Calculated properties

- cubic Fr$_{3}$OI (Pm$\bar{3}$m, no. 221): HSE computed band gap 0.93 eV
- Li3AlF6 (R3): r2SCAN0 computed band gap 12.49 eV
- RbKAgO(NO3) (P2): HSE computed band gap 2.27 eV
- Sr2TiSiO6 (P212121): r²SCAN computed band gap 3.85 eV
- trigonal Mn$_{4}$HTe$_{2}$Br$_{3}$ (P3m1, no. 156): HSE computed band gap 1.48 eV
- Mg3O2(SeO3) (P-1): r2SCAN+rVV10 computed band gap 4.32 eV
- monoclinic CaLa$_{3}$Mn$_{2}$TiNbO$_{12}$ (P2$_{1}$, no. 4): r2SCAN+U computed band gap 2.31 eV
- tetragonal triniobium aluminide (P4$_{2}$/n, no. 86): r²SCAN computed band gap 0.00 eV; vs experiment: Nb3Al (Pm-3n): band gap 0 eV (a metal, no gap)